Calculated properties

Q: What does PET-OMat-S (machine-learned potential) give for orthorhombic In3Ga2N4As in Imm2, orthorhombic?
A: The energy of formation is 0.0 eV/atom.

Q: What does r2SCAN give for tetragonal Pb2ZrNbO6 in P4mm, tetragonal (remark: doubtful: it includes the strain energy of another functional's geometry)?
A: The energy of formation is -2.5 eV/atom.

Q: What does LAK give for monoclinic ordered Hf0.25Ti0.75Si in P2_1/m, monoclinic (P21/m atomic arrangement with 40% mixed pairs) (remark: doubtful: it includes the strain energy of another functional's geometry)?
A: The energy of formation is -0.7 eV/atom.

Task: estimate the PBE result for tetragonal NdPr4Ni2Zn3 in P4/mmm, tetragonal.
Answer: energy of formation -0.3 eV/atom

Task: estimate the PBEsol result for orthorhombic YTaB4 in Pmmm, orthorhombic.
Answer: energy of formation -0.7 eV/atom

Task: estimate the PBEsol result for trigonal ordered Sn0.5Si0.5C in P3m1, trigonal (P3m1 atomic arrangement with 12% mixed pairs).
Answer: energy of formation 0.4 eV/atom

Task: estimate the SevenNet-0 (machine-learned potential) result for rhombohedral Li2NbOsSe6 in R3, rhombohedral.
Answer: energy of formation -0.4 eV/atom

Task: estimate the PBE+D3 result for monoclinic ordered In0.75Al0.25P0.5As0.5 in Pm, monoclinic (remark: doubtful: it includes the strain energy of another functional's geometry).
Answer: energy of formation -0.3 eV/atom